First-principles data

When TiFeIr2 [P4/mmm] is calculated with r²SCAN, the (ρλ)_max (worst transport axis) is 14.3 ×10⁻¹⁶ Ω m².